Computed values

α-cristobalite SiO2(101) with 4.9 single silanols per nm², reaction O-Si(SiCl3)Cl2* + H2O → O-Si(SiCl3)Cl(OH)* + HCl (co-reactant's ligand exchange; following O-H* + Si2Cl6 → O-Si(SiCl3)Cl2* + HCl; the grafted Si is bonded to one O of the surface; SiCl3 = trichlorosilyl), 1.63 nm² cell by transition-state theory on ωB97M-V//r2SCAN+rVV10 with a CCSD(T) cluster correction (remark: r2SCAN+rVV10 missed its lab check on barriers) -> log10 k_ads→TS (k in s⁻¹) at 300 °C 7.3, log10 k_ads→TS (k in s⁻¹) at 400 °C 8.0
InGaZnO4 in the amorphous phase, In atom (bonded to 5 O and 1 H; to 5 O without the defect; 2.03 Å from the defect) at an O vacancy holding one H (charge +1; as H on metal; the missing O was bonded to 3 In; nearest metals In at 2.0 Å, In at 2.1 Å, In at 2.3 Å, Zn at 3.1 Å and In at 3.1 Å) by r2SCAN meta-GGA (remark: such values missed their lab check, which had only other elements; a learned potential made the glass) -> indium-115 quadrupolar coupling C_Q -196 MHz, EFG asymmetry parameter η 0.22